H abstraction from CH₃CH₂I* forming CH₂CH₂I* and H* on Mo(110) functionalized with 2.3 acac per nm², 1.75 nm² cell, acac: acetylacetonate by rev-vdW-DF2 (remark: this method missed its lab check on clean surfaces' barriers; the layer has a lower arrangement that the search missed; the path may rise further; any barrier to entering the layer is left out; only an estimate, as no saddle converged; a reactant or product has no intact minimum; further bonds break past the saddle) → transition-state energy relative to the gas-phase reactant -0.68 eV
AlH(N(CH₃)₃) adsorbed at the Al-terminated (10-11) face of Ni₂Al₃ by rev-vdW-DF2 → Bader charge on the adsorbate (net) -0.31 e, ΔΦ upon adsorption (1 adsorbate per 1.21 nm²) -1.33 eV, highest unscaled harmonic adsorbate frequency ω_max 3038 1/cm
α-quartz SiO2 (P3221), C on O's site next to interstitial Na, in its lowest form at each charge by HSE06 (remark: the supercell may bias an open shell's anisotropy; not checked against measurements) → biaxial strain coefficient of the formation energy, (001) plane, tensile strain positive, charge state q = 0 -94 meV/%, lowest slope of formation energy vs. tensile strain among defect orientations, uniaxial stress along [100], charge 0 -58 meV/%, strain derivative of the defect formation energy for uniaxial stress along [100] (tensile strain positive), charge state 0, maximum over defect orientations -35 meV/%
clean platinum (111) surface, reaction NMe2* → MeN=CH2* + H* (ligand's decomposition on a metal; following HNMe2 → NMe2* + H), 1.07 nm² slab cell by r²SCAN+rVV10 (remark: its electronic state is in doubt) → activation energy 0.19 eV, ΔE‡_rev 0.69 eV
(100) surface of β-ZrF₄, ligand transfer F* + CH3COCl → Cl* + CH3COF, which hands Cl to a top Zr atom (originally bonded to 6 F), lateral cell area of 1.54 nm² by transition-state theory on HSE06-D3(BJ)//r²SCAN+rVV10 (remark: r2SCAN+rVV10 missed its lab check on barriers; a higher saddle may lie on the way; a lower path may exist; the products lie above the transition state) → log10 of the gas-surface reaction rate per open site in s⁻¹ at 1 Torr and 250 °C, gas phase as the initial state 1.9, log10 of the gas-surface reaction rate per open site in s⁻¹ at 1 Torr and 350 °C, gas phase as the initial state 1.7, lg(k/s⁻¹) at 150 °C, reactant already adsorbed 1.8, lg(k/s⁻¹) at 250 °C, reactant already adsorbed 4.0, lg(k/s⁻¹) at 350 °C, reactant already adsorbed 5.4
free-standing wurtzite (P6_3mc) GaN(0001) slab with 10 cation layers, 2×2 cell, adsorbates: OH⁻ (positive face) and H⁺ (negative face), coverage 3 per 35 Å² on each face by r²SCAN+rVV10 (remark: not checked against measurements) → ⟨d(M–NH)⟩ for μ_3-NH on the P+ face 2.05 angstrom, mean Bader charge of μ_3-NH on the face at the positive end of the polarization -1.05 e, ⟨d(M–NH₂)⟩ for μ_2-NH₂ on the P+ face 2.06 angstrom, mean Bader charge of μ_2-NH₂ on the face at the positive end of the polarization -0.54 e
N-vacancy defect near the interface between SiO₂ and GaN(1-100), interface 1, 6.2 Å into GaN, 4×Ga coordination by r2SCAN (remark: one site in one model; the same calculation in HSE06 missed its lab check) → effective correlation energy U_eff at charge state +2 -0.01 eV, effective correlation energy U_eff at charge state +1 2.38 eV, effective correlation energy U_eff at charge state 0 0.23 eV
hexagonal Ti₅Si₃ (P6₃/mcm), Br interstitial, preferred site, Br with 6 Ti nearest neighbors, HBr as Br source and H₂ as by-product by r2SCAN (remark: not checked against measurements) → solution energy E_sol excluding zero-point energy 0.31 eV, dissolution energy including zero-point vibrational energy 0.32 eV
cubic OsAl (Pm-3m), Br at a vacancy trap on the Al sublattice by RPBE on rescaled r²SCAN geometries (remark: not checked against measurements; the small cell strains the interstitial, raising its energy; the lone vacancy reconstructs, with one Os atom moved from its own site to a site of Al) → log₁₀(N_vac/N_host) for a trapped Br fraction of 0.5 at T = 100 °C -76.0, log₁₀(N_vac/N_host) for a trapped Br fraction of 0.5 at T = 400 °C -42.1, log₁₀(N_vac/N_host) for a trapped Br fraction of 0.5 at T = 800 °C -26.4
nitrided Si(001)/SiO₂ stack, Si atom (bonded to 3 O at 1.61 to 1.62 Å and 1 N at 1.73 Å; 2.1 Å from the defect's centre; 1.7 Å into the amorphous SiO2 from the interface) at an N dangling bond (backed by two Si) with added F (charge 0; 2.1 Å into the amorphous SiO2 from the interface) in a stack by r²SCAN ΔSCF on HSE06 geometries (remark: atoms' shifts narrowly missed their lab check; one small model of the interface; the frozen core made Si's shifts 12% too large in test molecules; includes this model's interface dipole) → silicon 2p core-electron binding energy relative to its average inside the Si with the defect absent 3.66 eV
Rh(hfacac)(CO)₂ adsorbed on Rh(100), hfac: hexafluoroacetylacetonate by r²SCAN+rVV10//rev-vdW-DF2 (remark: the same calculation in rev-vdW-DF2 missed its lab check on binding energies) → harmonic free energy of adsorption at 10 Pa and 200 °C -3.72 eV, harmonic free energy of adsorption at 10 Pa and 300 °C -3.40 eV, harmonic free energy of adsorption at 10 Pa and 400 °C -3.08 eV
bare, unpassivated (001) surface of the C54 polymorph of TiSi₂, Cl atom (in CH3Cl2Si; bonded to Si, and to Ti of the surface; one of 2 alike) of reacted SiMeCl3 (split into CH3Cl2Si (on Si and Ti) and Cl (on Ti)), adsorbed at a surface density of 0.64 × 10¹⁴ per cm² by RPBE ΔSCF on r²SCAN+rVV10 geometries (remark: its lab check passed, but had no case like this; the thin slab distorts; the surface is metastable, as it has a lower form; other products may be lower) → E_B(Cl 2p3/2) (E_F = 0, calibrated to one experimental line) 200.10 eV
gallium zinc oxide (amorphous, 2 Ga per 1 Zn), O atom (bonded to 2 Ga and 1 Zn; 3.17 Å from the defect) at an O vacancy (charge 0; the missing O was bonded to 3 Ga; nearest metals Ga at 1.3 Å, Ga at 1.8 Å, Ga at 2.9 Å, Zn at 3.4 Å and Ga at 3.5 Å) by r2SCAN (remark: such values missed their lab check; a learned potential made the glass; includes a lasting rearrangement of the glass) → NQCC C_Q for ¹⁷O -3.77 MHz, EFG asymmetry parameter η 0.70
reaction Zr(N(CH3)2)2(Cp)* → Zr(N(CH3)2)2* + (Cp)* on Al-terminated D023-ZrAl3(110) by harmonic transition-state theory on optB88-vdW//rev-vdW-DF2 (remark: the same calculation in rev-vdW-DF2 missed its lab check on barriers; the saddle has no imaginary mode on a rigid slab) → base-10 logarithm of the forward reaction rate constant in s⁻¹ at 200 °C -10.5, base-10 logarithm of the forward reaction rate constant in s⁻¹ at 300 °C -6.3, base-10 logarithm of the forward reaction rate constant in s⁻¹ at 400 °C -3.3, log10 of the backward rate constant in site⁻¹ s⁻¹ at 300 °C and unit coverages -1.2
zeta-Nb₂O₅, Ba-for-Nb substitution by DD-RSH-CAM → Ba–O nearest-neighbour bond length for charge +3 2.50 angstrom, distance of the Ba atom from the lattice site, charge +3 0.58 angstrom, Ba–O nearest-neighbour bond length for charge +1 2.44 angstrom, distance of the Ba atom from the lattice site, charge +1 0.62 angstrom, Ba–O nearest-neighbour bond length for charge 0 2.44 angstrom, distance of the Ba atom from the lattice site, charge 0 0.57 angstrom
MoN (Pnma), Cl trapped at a vacancy of N by r²SCAN+rVV10 on rescaled r²SCAN geometries (remark: not checked against measurements; the small cell strains the interstitial, raising its energy) → log₁₀(N_vac/N_host) for a trapped Cl fraction of 0.5 at T = 100 °C -58.5, log₁₀(N_vac/N_host) for a trapped Cl fraction of 0.5 at T = 400 °C -32.4, log₁₀(N_vac/N_host) for a trapped Cl fraction of 0.5 at T = 800 °C -20.3